Simulation summary

At the r²SCAN+rVV10 level, orthorhombic NiSBr (space group Pmmn) shows a plasma frequency ω_p of 2.03 eV, an RMS Fermi velocity of 2.44 ×10⁵ m/s, a ρλ of 35.1 ×10⁻¹⁶ Ω m², a smallest intraband plasma frequency of 1.02 eV, a maximum Drude plasma frequency of 2.72 eV and a resistivity–mean free path product along the best axis of 24.4 ×10⁻¹⁶ Ω m².
According to r2SCAN, YCuGa2 (space group R-3m) has a plasma frequency ω_p of 5.36 eV, an RMS Fermi velocity of 7.76 ×10⁵ m/s, a ρλ of 13.6 ×10⁻¹⁶ Ω m², a smallest intraband plasma frequency of 4.75 eV, a maximum Drude plasma frequency of 5.64 eV and a resistivity–mean free path product along the best axis of 12.3 ×10⁻¹⁶ Ω m².
According to r²SCAN+rVV10, NaSc3Cl8 (space group R-3m) has a plasma frequency ω_p of 1.68 eV, an RMS Fermi velocity of 3.22 ×10⁵ m/s, a ρλ of 57.1 ×10⁻¹⁶ Ω m², a smallest intraband plasma frequency of 0.06 eV, a maximum Drude plasma frequency of 2.05 eV and a resistivity–mean free path product along the best axis of 38.1 ×10⁻¹⁶ Ω m².
According to r2SCAN, tetragonal Sr2Pd3AlGe4 (space group P-4m2) has a plasma frequency ω_p of 4.78 eV, an RMS Fermi velocity of 6.56 ×10⁵ m/s, a ρλ of 14.7 ×10⁻¹⁶ Ω m², a smallest intraband plasma frequency of 3.21 eV, a maximum Drude plasma frequency of 5.39 eV and a resistivity–mean free path product along the best axis of 11.9 ×10⁻¹⁶ Ω m².
At the r2SCAN level, Ac3V2N6 (space group I4/mmm) shows a plasma frequency ω_p of 2.52 eV, an RMS Fermi velocity of 3.90 ×10⁵ m/s, a ρλ of 35.3 ×10⁻¹⁶ Ω m², a smallest intraband plasma frequency of 0.45 eV, a maximum Drude plasma frequency of 3.06 eV and a resistivity–mean free path product along the best axis of 24.1 ×10⁻¹⁶ Ω m².
According to r2SCAN, orthorhombic Rh2InGe (space group Pmmn) has a plasma frequency ω_p of 4.74 eV, an RMS Fermi velocity of 6.47 ×10⁵ m/s, a ρλ of 15.2 ×10⁻¹⁶ Ω m², a smallest intraband plasma frequency of 3.73 eV, a maximum Drude plasma frequency of 5.18 eV and a resistivity–mean free path product along the best axis of 12.0 ×10⁻¹⁶ Ω m².
At the r2SCAN level, tetragonal Rh5Cu (space group P4/mmm) shows a plasma frequency ω_p of 6.87 eV, an RMS Fermi velocity of 4.44 ×10⁵ m/s, a ρλ of 4.90 ×10⁻¹⁶ Ω m², a smallest intraband plasma frequency of 6.13 eV, a maximum Drude plasma frequency of 7.21 eV and a resistivity–mean free path product along the best axis of 4.47 ×10⁻¹⁶ Ω m².
According to r2SCAN, TaAl3 (space group I4/mmm) has a plasma frequency ω_p of 4.24 eV, an RMS Fermi velocity of 5.42 ×10⁵ m/s, a ρλ of 16.0 ×10⁻¹⁶ Ω m², a smallest intraband plasma frequency of 3.23 eV, a maximum Drude plasma frequency of 4.67 eV and a resistivity–mean free path product along the best axis of 13.4 ×10⁻¹⁶ Ω m².
At the r²SCAN+rVV10 level, tetragonal Pu2NiSb4 (space group P-4m2) shows a plasma frequency ω_p of 2.05 eV, an RMS Fermi velocity of 2.72 ×10⁵ m/s, a ρλ of 43.8 ×10⁻¹⁶ Ω m², a smallest intraband plasma frequency of 0.78 eV, a maximum Drude plasma frequency of 2.45 eV and a resistivity–mean free path product along the best axis of 32.5 ×10⁻¹⁶ Ω m².
At the r2SCAN level, Sc8Al2Sn (space group C2/m) shows a plasma frequency ω_p of 1.51 eV, an RMS Fermi velocity of 1.88 ×10⁵ m/s, a ρλ of 43.2 ×10⁻¹⁶ Ω m², a smallest intraband plasma frequency of 1.34 eV, a maximum Drude plasma frequency of 1.62 eV and a resistivity–mean free path product along the best axis of 37.9 ×10⁻¹⁶ Ω m².
According to r2SCAN, Zr3Zn3Ga (space group Imm2) has a plasma frequency ω_p of 2.66 eV, an RMS Fermi velocity of 2.76 ×10⁵ m/s, a ρλ of 21.6 ×10⁻¹⁶ Ω m², a smallest intraband plasma frequency of 1.59 eV, a maximum Drude plasma frequency of 3.30 eV and a resistivity–mean free path product along the best axis of 15.6 ×10⁻¹⁶ Ω m².
At the r²SCAN+rVV10 level, rhombohedral IrPdBi6 (space group R-3) shows a plasma frequency ω_p of 4.31 eV, an RMS Fermi velocity of 6.12 ×10⁵ m/s, a ρλ of 17.2 ×10⁻¹⁶ Ω m², a smallest intraband plasma frequency of 3.83 eV, a maximum Drude plasma frequency of 4.53 eV and a resistivity–mean free path product along the best axis of 15.8 ×10⁻¹⁶ Ω m².